Q: What does r2SCAN molecular dynamics give for the recoil ejection of TiO from the surface of TiN(100) in which 2.8 N per nm² have been replaced by O, from an initially bare slab (TiO (bridging ligands included) given a 11.07 eV kick normal to and out of the surface, 3 Ti-N, 1 Ti-O and 4 O-Ti bonds to the surface, Ti lying 0.22 Å below the top atom, 0.71 nm² lateral cell, 0 K, one MD run)?
A: The maximum displacement magnitude among slab atoms when the TiO has just cleared the surface is 0.23 Å.

Task: estimate the r2SCAN molecular dynamics result for the recoil ejection of H2O from the surface of fluorinated monoclinic HfO2(001), with 7.6 bridging F per nm², then modified (added HF: 5.7 per nm²) (individual trajectory after a 1.552 eV surface-normal kick toward the vacuum on H$_2$O as a whole, linked to the slab by 1 O–Hf bond, its O located 0.31 Å below the uppermost atom, 1.06 nm² cell at 0 K) (remark: may be off, as the trajectory didn't conserve energy well).
Answer: maximum displacement magnitude among slab atoms when the H$_2$O has just cleared the surface 0.92 Å

Task: estimate the r2SCAN molecular dynamics result for the recoil ejection of AlF from the surface of initially bare Al(110), then modified (added F: 6.7 per nm²) (kick along the outward normal to the group AlF as a whole with ligands that it shared with its neighbours, which has 7 Al-Al and 1 F-Al bonds to the surface and whose Al lies 3.85 Å below the highest atom, 0.90 nm² cell at 0 K, one trajectory after a recoil of 4.446 eV).
Answer: maximum displacement magnitude among slab atoms when the AlF has just cleared the surface 1.58 Å